Calculated properties

r2SCAN gives CaMg$_{11}$Al in C2/m an average formation energy E$_f$ for a vacancy set of 0.84 eV.

r2SCAN+rVV10 predicts that PtC$_2$O$_4$N$_3$H$_8$Cl$_2$ in P$\bar{1}$ has a shear modulus of 7 GPa and a Young modulus of 18 GPa.

r2SCAN+rVV10 predicts that the Cs$_2$WO$_4$ (010) surface in Pnma has a surface energy of 0.33 J/m^2.

r2SCAN predicts that the (100) surface of Ca6Al2O in C2/m has a surface energy of 0.66 J/m^2.

r2SCAN+rVV10 gives GeSiTe$_3$ in R$\bar{3}$ a volumetric mass density of 5.53 g/cc, an E$_{hull}$ (compound itself excluded from the hull) of 7 meV atom⁻¹, a cohesive energy per atom of 3.33 eV atom⁻¹ and an electronic DOS g(E$_F$) of 0.38 per eV per atom.

r2SCAN predicts that the (10-10) surface of CoIr in P-6m2 has a surface energy of 2.37 J/m^2.

r2SCAN gives Sc8N5 in R-3m a surface energy γ of the lowest-energy face in its most stable termination of 1.48 J/m^2 and a WF of the most easily formed facet in its most stable termination of 4.30 eV.

HSE06 gives In4AsP3 in I-42m a calculated smallest valence-to-conduction band separation at the same k-point of 1.10 eV, a bandgap calculated with spin–orbit coupling (SOC) of 1.04 eV, a volumetric mass density of 4.94 g/cc and an E$_{hull}$ (compound itself excluded from the hull) of 4 meV atom⁻¹.

HSE06 predicts that InB$_3$O$_6$ in C2 has a Heyd–Scuseria–Ernzerhof (HSE06) bulk modulus B of 101 GPa, a shear modulus calculated with the HSE06 hybrid functional of 24 GPa and a modulus of elasticity (HSE06) of 67 GPa.

r2SCAN predicts that EuBN in Cmcm has a highest magnetic moment on any atom of 6.41 μB, a J$_s$ of 0.00 T, an absolute value of the spin polarization at E$_F$ of 0.00 % and an energy advantage of parallel spin alignment over the best alternative arrangement of -18 meV per magnetic atom.

r2SCAN predicts that the BaAu$_5$ (21$\bar{3}$1) surface in P6/mmm has a surface energy of 0.76 J/m^2.

r2SCAN, against HSE06's band edges predicts that F in an interstitial position (F$_{\mathrm{i}}$) in AlTaO$_4$ in Pbcn has an E$_C$ − E$_D$ of 2.44 eV, an acceptor CTL w.r.t. VBM of 2.52 eV and an ionisation energy of the defect's deepest level with respect to the closer band edge of 2.44 eV.